First-principles data

Calculations on an In atom (neighbours O at 2.15, 2.20, 2.27, 2.28, 2.32 and 2.42 Å; nearest metal Zn at 3.16 Å; 2.58 Å from the defect) at an O vacancy (charge +1; the missing O was bonded to 3 In and 1 Zn; nearest metals In at 2.1 Å, Zn at 2.2 Å, In at 2.6 Å, In at 3.1 Å and In at 3.3 Å) in amorphous InGaZnO4 (cooled at 3 K/ps) with HSE06 on r2SCAN geometries (remark: a learned potential made the glass; it may ionize in a larger cell; this form is never the stable one in HSE06) yield a s-channel spin population in the atom's projector augmented-wave sphere of 0.021 electrons, an α minus β p-electron population in the atom's PAW sphere of 0.006 electrons and a d spin density integrated over the atom's PAW sphere of 0.001 electrons.